{"formula": "rhombohedral KLiNb₂O₆", "sg": "R3, No. 146", "xc": "MACE-MPA-0+D3(BJ) (machine-learned potential)", "stiffness matrix element C11 [GPa]": 123.7, "stiffness matrix element C12 [GPa]": 20.72, "stiffness matrix element C13 [GPa]": 34.53, "stiffness matrix element C33 [GPa]": 183.7, "stiffness matrix element C44 [GPa]": -12.67, "highest Γ-point phonon frequency of the simulation cell [1/cm]": 879.9}
{"formula": "monoclinic ordered Sn₀.₂₅Si₀.₂₅Ge₀.₅", "sg": "C2/m, No. 12", "xc": "GGA-PBE", "shortest distance between non-H atoms [Å]": 2.426}
{"formula": "orthorhombic Zn₃CdTe₂Se₂", "sg": "Fmm2, No. 42", "xc": "PET-MAD-S 1.6 (machine-learned potential)", "transverse elastic wave velocity in the polycrystal [km/s]": 2.019, "θ_D^el [K]": 223.8}
{"formula": "monoclinic TaWMoAs₂P", "sg": "Cm, No. 8", "xc": "RPBE", "remark": "doubtful: it includes the strain energy of another functional's geometry", "alloy formation enthalpy from the Amm2 parent compounds TaWMoP₃ and TaWMoAs₃ [meV atom⁻¹]": 19.85}
{"formula": "rhombohedral Sr₂OS (112̄0)", "sg": "R3̄m, No. 166", "case": "7.9 Å thick film", "xc": "GGA-PBEsol", "EA [eV]": 2.0}
{"formula": "orthorhombic SnGeSi₄O₁₂", "sg": "C222, No. 21", "xc": "SevenNet-0 (machine-learned potential)", "average volume per atom [A^3/atom]": 16}
{"formula": "rhombohedral Mn₃Fe₄", "sg": "R3̄m, No. 166", "xc": "PET-OMat-S (machine-learned potential)", "K_0 [GPa]": 200}
{"formula": "rhombohedral InGaZnO₄ (indium gallium zinc oxide)", "sg": "R3m, No. 160", "case": "neutral V_O (next to 3 In and 1 Zn), 28 atoms per supercell, pure elements as reference", "xc": "SevenNet-l3i5 (machine-learned potential)", "formation enthalpy [eV]": 4.4}
{"formula": "Zn4S3Se", "sg": "P3m1", "case": "neutral S vacancy (site 2 of 3), 32-atom cell", "xc": "LDA", "theoretical largest energy gap near the Fermi level [eV]": 1.182, "theoretical electronic gap between occupied and empty levels [eV]": 1.182}
{"formula": "tetragonal Fe₂CoPd", "sg": "P4/mmm, No. 123", "xc": "EAM (force field)", "lowest optical phonon frequency at Γ (imaginary shown as negative) [1/cm]": 127.7}
{"formula": "MoCo₂B₄", "case": "(001) film, about 12 Å thick, with nickel in place of the outermost cobalt", "xc": "GGA-PBEsol", "work function φ [eV]": 5.1}
{"formula": "NiCuAl", "sg": "P3m1", "case": "Ge substituting for Al, 11.1% Ge", "xc": "TPSS", "D(E) averaged from about 0.4 eV below to about 0.4 eV above E_F [states/eV per atom]": 0.576}
{"formula": "YPbPS", "sg": "P4/mmm", "xc": "GGA-PBE", "lattice constant a [Å]": 4.106, "c-axis lattice parameter [Å]": 5.835, "mass density [g/cm3]": 6.063, "average distance from each atom to its closest neighbor [Å]": 2.903, "minimum nearest-neighbour distance [Å]": 2.903}
{"formula": "monoclinic SnGe₂SeTe₂ (010)", "sg": "Cm, No. 8", "case": "10.4 Å thick film", "xc": "r²SCAN", "EA [eV]": 4.1}
{"formula": "LiAsF6", "sg": "R-3", "case": "Sb substituting for As, 1 in 4", "xc": "WC", "theoretical largest energy gap near the Fermi level [eV]": 4.430, "theoretical electronic gap between occupied and empty levels [eV]": 4.430}
{"formula": "triclinic Si₆C₅Ge", "sg": "P1, No. 1", "case": "Bi_Ge, substituted fraction x = 1/4", "xc": "r²SCAN", "D(E) averaged from about 0.4 eV below to about 0.4 eV above E_F [states/eV per atom]": 0.072}